Calculated properties

Hf1 Pt1 S2 Se2 (Pm) by HSE06@PBE -> calculated smallest direct gap 1.384 eV
CoNiCu2 (I-4m2), (100) surface, 7.1 Å film by PBEsol -> surface energy 2.19 J m-2
spinel MgGa2O4 (Fd-3m), neutral Ga vacancy, 28-atom cell by PBE+D3 -> M_tot per cell 3 μB, maximum spin magnetic moment on a single atom 0.275 μB
SiO2, (001) film, about 8 Å thick, with Hf for the outermost Si by r2SCAN -> electron affinity (EA) 1.25 eV
Fe2P-type Pt2Ge (P-62m), (10-10) surface, 5.9 Å film by SevenNet-l3i5 (machine-learned potential) -> surface energy 1.12 J m-2
Ge3Si7 (C2), Sn substituting for Ge (site 1 of 2), 1 in 9 by HSE06@PBE -> calculated largest gap near E_F 1.138 eV, calculated E_gap (HOMO-LUMO) 1.138 eV [measured: Si0.70Ge0.30 (alloy, amorphous): optical gap 1.5 eV (film, hydrogenated amorphous alloy)]
Al4 Ni3 (C2/m), (001) facet, thickness t = 13.6 Å by vdW-DF2 (remark: doubtful: it includes the strain energy of another functional's geometry) -> surface energy 1.10 J m-2
Si4 Ta1 W1 (Cmmm), (100) facet, thickness t = 6.9 Å by LDA -> work function φ 4.51 eV
Cd1 Mg1 O8 Zn6 (Pm) by AM05 -> conduction-band effective mass 0.17 m0
Mo4 Nb3 (C2/m), (001) facet, thickness t = 7.1 Å by LDA (remark: doubtful: it includes the strain energy of another functional's geometry) -> surface energy 3.46 J m-2
LiInAg6O4 (R-3m) by PBEsol -> second-order elastic constant C11 75.51 GPa, second-order elastic constant C12 76.86 GPa, second-order elastic constant C13 70.53 GPa, second-order elastic constant C33 65.78 GPa, second-order elastic constant C44 1.26 GPa, largest normal-mode wavenumber at the simulation cell's Brillouin-zone center 627.2 cm^-1
La2 Lu1 O6 Sc1 (Pm) by r2SCAN+D3(BJ)-ATM -> calculated largest gap near E_F 3.933 eV, calculated E_gap (HOMO-LUMO) 3.933 eV
Bi2Te3 (bismuth telluride) (R-3m), atomically thin sheet, number of layers: 3 by PBE+D3(BJ) -> cleavage energy E_cl 0.45 J m-2
Sb2 Se1 Te2 (R3m), neutral Sb_Te defect (3-fold site), 35-atom supercell, elemental reference states by revPBE (remark: doubtful: it includes the strain energy of another functional's geometry) -> formation energy E_f 0.33 eV
MnP-type nickel monosilicide, (100) facet, thickness t = 7.6 Å by PBEsol -> work function φ 4.72 eV [measured: NiSi (Pnma): work function 4.82 eV]
rocksalt calcium selenide, (001) facet, thickness t = 5.9 Å by HSE06@PBE -> calculated smallest direct gap 3.659 eV [measured: bulk CaSe (NaCl structure, Fm-3m): smallest direct gap 4.9 eV (2 K, at X)]
As2Se3 (arsenic triselenide) (C2/m), atomically thin sheet, 1 layer thick by HSE03 -> calculated bandgap energy 1.15 eV [measured: bulk As2Se3 (amorphous): optical gap 1.73 eV (optical absorption and reflectivity)]
Mo1 O4 S4 W3 (Cm) by LDA (remark: doubtful: it includes the strain energy of another functional's geometry) -> mixing energy relative to W3MoS8 and W3MoO8 in the Imm2 structure 45.56 meV/atom
S2 Se2 Ti1 Zr1 (P-3m1) by r2SCAN+rVV10 -> electronic DOS in a window of about ±0.4 eV centered on the Fermi energy 0.298 states/eV per atom
Ca4 Hf3 S12 Zr1 (Pm) by r2SCAN (remark: doubtful: it includes the strain energy of another functional's geometry) -> mixing energy relative to CaZrS3 and CaHfS3 in the Pnma structure 0.089 meV/atom
ordered HgSe0.5S0.5 (P-4m2), neutral Hg_Se defect, 32-atom supercell, elemental reference states by PBE (remark: doubtful: it includes the strain energy of another functional's geometry) -> formation energy E_f 1.36 eV
MoTe2, Se substituting for Te in a sheet, 1 in 24 by HSE06@PBE -> valence band maximum below the vacuum level 5.00 eV
TaC, (11-20) film, about 8 Å thick, with W for the outermost Ta by PBE -> electronic DOS in a window of about ±0.2 eV centered on the Fermi energy 0.596 states/eV per atom
4H-silicon carbide, (10-10) facet, 10.7 Å layer with hydrogen surface passivation by PBEsol+D3(BJ) -> valence band maximum below the vacuum level 4.95 eV
ordered W0.5Mo0.5Te2 (Cm), atomically thin sheet, number of layers: 3 by r2SCAN+D3(BJ) -> cleavage energy E_cl 0.44 J m-2
Ga1 Zr2 (I4/mcm), Zn_Ga defect, 1 of 8 replaced by PBEsol -> a-axis lattice constant 6.632 Å, unit cell dimension c 5.373 Å, mean dopant-site bond length (CN = 10) 2.818 Å, relative change in volume per atom -0.203 %
θ-Al2O3 (C2/m), (100) surface, 17.0 Å film by LDA -> mean nearest-neighbour (NN) spacing 1.778 Å, slab thickness d between the centres of the outermost atoms 15.22 Å, shortest interatomic distance 1.741 Å
Cd3ZnTeSe3 (R3m) by Stillinger-Weber (force field) -> K_0 55 GPa
Nb1 Re1 Si1 (P-62m), (10-10) facet, thickness t = 17.9 Å by PBEsol -> work function φ 4.53 eV
Ta3CN2 (Amm2), (010) surface, 9.2 Å film by PET-OMAD-S (machine-learned potential) -> surface energy 3.19 J m-2
Li2 S4 Sc1 Ta1 (P2/m) by PBE -> average volume per atom 16.9 A^3/atom
Ge2 Mn6 Si1 Sn3 Y1 (P-6m2) by MACE-MPA-0 (machine-learned potential) -> K_0 97 GPa